An In atom (neighbours O at 2.14, 2.16, 2.18, 2.22 and 2.31 Å; nearest metal Ga at 3.11 Å; 2.08 Å from the defect) at an O vacancy (charge +1; the missing O was bonded to 2 In and 1 Zn; nearest metals In at 2.1 Å, In at 2.1 Å, Zn at 2.7 Å, Zn at 3.6 Å and Zn at 3.7 Å) in a-InGaZnO4 (low density, 5.53 g/cc) was studied in LAK on r2SCAN geometries (remark: a learned potential made the glass; it may ionize in a larger cell; this form is never the stable one in HSE06), where its net s spin on the atom (in its PAW sphere) equals 0.053 electrons, its net p spin on the atom (in its PAW sphere) equals 0.036 electrons and its net d spin on the atom (in its PAW sphere) equals 0.005 electrons.